Simulation summary

## Pd6ZrHf2Mg3 [Immm]
PET-OMAD-S (machine-learned potential) results
average volume per atom: 16.8 Å³/atom

## Ga3BNSb3 [Cm]
MACE-MPA-0 (machine-learned potential) results
remark: doubtful: it relaxed to a cell whose proportions differ from the given one's by over 8%
average volume per atom: 22.8 Å³/atom

## Mn8C3N [C2/m]
DFT-PBEsol results
average volume per atom: 9.3 Å³/atom

## BiIn4Sb3 [I4mm]
DFT (LDA) results
average volume per atom: 27.4 Å³/atom